Calculated properties

We ran DFT-HSE06 on HgZn4Se3Te2 (space group Imm2) and found that its calculated band gap is 1.30 eV. When cubic K$_{2}$TiTeO$_{6}$ (space group Fm$\bar{3}$m, no. 225) is calculated with DFT-r2SCAN, the V/N is 11.9 A^3/atom. We ran DFT (LDA) on Ca2ZnSn (space group P4/mmm) and found that its E$_{f}$ is -0.49 eV/atom. When Ti2AgNiAl2 (space group P-6m2) is calculated with DFT-r2SCAN, the V/N is 15.1 A^3/atom. In experiments on Sc2S3 (Fddd), the band gap is 2.8 eV. When Sc2S3 (space group Pnma) is calculated with DFT-HSE06, the calculated band gap is 0.86 eV. We ran DFT-PBEsol on 2-MnP$_{4}$ (+2% biaxial strain in the (010) plane) and found that its lowest optical-branch frequency at the BZ center (negative for an imaginary mode) is 160.9 cm⁻¹. As measured, KNbO3 (perovskite type) has a density of 4.62 g/cm³ (X-ray cell volume). When rhombohedral KNbO$_{3}$ (space group R3m, no. 160) is calculated with DFT-r2SCAN, the unit-cell parameter a is 5.680 Å, the length of lattice vector c is 6.984 Å, the density is 4.596 g/cc and the mean distance to the closest neighbouring atom is 2.065 Å. We ran PET-OMat-S (machine-learned potential) on orthorhombic ordered Mg$_{1.5}$Zn$_{0.5}$Cu (space group Cmmm, no. 65) and found that its lowest optical-branch frequency at the BZ center (negative for an imaginary mode) is 20.96 cm⁻¹. We ran DFT-PBEsol on cubic Fe$_{3}$PdP (space group Pm$\bar{3}$m, no. 221) and found that its density of states within about 0.2 eV of the Fermi energy is 1.141 states/eV per atom, its spin polarization P close to the Fermi level is -67.46 %, its elastic stiffness coefficient c$_{11}$ is 291.8 GPa, its elastic stiffness coefficient c$_{12}$ is 60.21 GPa, its elastic stiffness coefficient c$_{44}$ is -1.90 GPa and its largest atomic spin magnetic moment is 2.260 Bohr magnetons. We ran DFT-r2SCAN on orthorhombic HfSiGe$_{2}$O$_{8}$ (space group Cmm2, no. 35) and found that its lowest optical-branch frequency at the BZ center (negative for an imaginary mode) is 86.34 cm⁻¹, its average lattice thermal conductivity at 300 K is 12.62 W m-1 K-1 and its direction-averaged lattice contribution to the thermal conductivity at 300 K with every element isotopically pure is 12.80 W m-1 K-1. When orthorhombic BaMg$_{2}$SeS$_{2}$ (space group Immm, no. 71) is calculated with DFT (LDA) (remark: doubtful: it includes the strain energy of another functional's geometry), the ΔH$_{mix}$ relative to BaMg$_{2}$S$_{3}$ (Immm) and BaMg$_{2}$Se$_{3}$ (Immm) is -9.606 meV/atom. When trigonal B$_{4}$N$_{3}$As (space group P3m1, no. 156) (+2.4% biaxial strain in the (0001) plane, other dimensions held) is calculated with DFT-r2SCAN, the mean distance to the closest neighbouring atom is 1.628 Å, the min. As–1NN distance is 1.886 Å and the distance from arsenic to the furthest atom in its first coordination sphere is 2.086 Å. We ran RPA@r2SCAN on HfPd2Pt (space group P4/mmm) and found that its ΔH$_{mix}$ relative to HfPd$_{3}$ (Pm$\bar{3}$m) and HfPt$_{3}$ (Pm$\bar{3}$m) is -16.04 meV/atom. When rhombohedral LiCaSeCl (space group R3m, no. 160) is calculated with DFT-r2SCAN, the density is 2.237 g/cc, the mean distance to the closest neighbouring atom is 2.589 Å, the unit-cell parameter a is 4.461 Å, the length of lattice vector c is 20.86 Å and the mean distance d$_{avg}$ of the 4 nearest atoms from the Ca site is 2.746 Å. When monoclinic Mg$_{2}$BN$_{2}$Br (space group C2/c, no. 15) (at 8 GPa) is calculated with B3LYP, the calculated smallest direct gap is 5.805 eV. We ran DFT (LDA) on tetragonal TiRh$_{2}$Ge$_{2}$ (space group I4/mmm, no. 139) and found that its density of states within about 0.2 eV of the Fermi energy is 0.599 states/eV per atom. We ran DFT-PBEsol on monoclinic Sc$_{2}$InGa$_{2}$N$_{5}$ (space group C2/m, no. 12) and found that its V/N is 10.8 A^3/atom. We ran r2SCAN+SOC on NiAs-type SnCu (+3% shear strain between [0001] and [11-20]) and found that its calculated band gap is 0.00 eV. We ran TASK on cubic InB$_{3}$N$_{4}$ (space group P$\bar{4}$3m, no. 215) (+1% biaxial strain in the (111) plane) and found that its calculated smallest direct gap is 4.389 eV. When rhombohedral ordered BeS$_{0.2}$Te$_{0.8}$ (space group R3m, no. 160) (+2% biaxial strain in the (10-10) plane) is calculated with DFT-HSE06, the length of lattice vector c is 48.39 Å, the density is 4.580 g/cc, the mean distance to the closest neighbouring atom is 2.336 Å, the min. Te–1NN distance is 2.406 Å, the distance from tellurium to the furthest atom in its first coordination sphere is 2.476 Å and the strain along the (10$\bar{1}$0) plane normal is -0.981 %. We ran DFT-HSE06 on rhombohedral CaCd$_{2}$ZnSe$_{4}$ (space group R3m, no. 160) and found that its lowest optical-branch frequency at the BZ center (negative for an imaginary mode) is 21.58 cm⁻¹. When orthorhombic Pd$_{5}$Mg (space group Cmmm, no. 65) is calculated with DFT-HSE06, the E$_{f}$ is -0.44 eV/atom. We ran DFT-r2SCAN on monoclinic MgZnSSe (space group Cc, no. 9) and found that its mean electronic dielectric constant ε$_{∞}$ is 4.854 and its orientationally averaged refractive index in the long-wavelength limit is 2.203. We ran DFT-PBEsol on orthorhombic Hf$_{2}$RuTiO$_{8}$ (space group Cmmm, no. 65) and found that its magnetic moment per atom is 0.17 μB/atom. When tetragonal B$_{2}$CSe (space group I$\bar{4}$2d, no. 122) is calculated with DFT-PBEsol, the lowest optical-branch frequency at the BZ center (negative for an imaginary mode) is 239.4 cm⁻¹. When Au3TaS3Te (space group R3m) is calculated with DFT-PBEsol, the E$_{f}$ is -0.33 eV/atom. When trigonal SnGeSiO$_{6}$ (space group P312, no. 149) (-4.5% biaxial strain in the (0001) plane, other dimensions held) is calculated with DFT-r2SCAN, the mean distance to the closest neighbouring atom is 1.776 Å, the min. Sn–1NN distance is 2.017 Å and the distance from tin to the furthest atom in its first coordination sphere is 2.017 Å. We ran rVV10 on monoclinic WOBr$_{3}$ (space group C2/m, no. 12) (-2% uniaxial strain along [100]) and found that its V/N is 24.8 A^3/atom. We ran HISS+SOC on TlCdRhCl6 (space group P312) and found that its bulk modulus B$_{0}$ is 21 GPa. We ran DFT-HSE06 on Cd6TeS4Se (space group Cm) and found that its V/N is 27.5 A^3/atom. We ran DFT (LDA) on 4H hexagonal Ag (-1% biaxial strain in the (0001) plane) and found that its lowest optical-branch frequency at the BZ center (negative for an imaginary mode) is 52.77 cm⁻¹. When Nb4V2Cu3Au (space group Amm2) is calculated with MGGAC, the calculated band gap is 0.00 eV.